ordered Cd0.25Zn0.25Hg0.5Se0.25Te0.75 [Cm, monoclinic] / WC (remark: doubtful: it includes the strain energy of another functional's geometry) / energy relative to the composition-weighted average of CdHg3SeTe3 and CdZn3SeTe3 in their R3m forms: 3.621 meV per atom